Calculated properties

| formula | symmetry | method | remark | highest Γ-point phonon frequency [cm^-1] |
|---|---|---|---|---|
| Rb6HgS4 | P63mc | r²SCAN+rVV10 | without LO-TO splitting | 250 |